DFT results

[r²SCAN] Be2 Os1 (P-62m, hexagonal): volume = 9.6 Å³ per atom
[PBE] TiMnOsSi (F-43m): volume = 13.0 Å³ per atom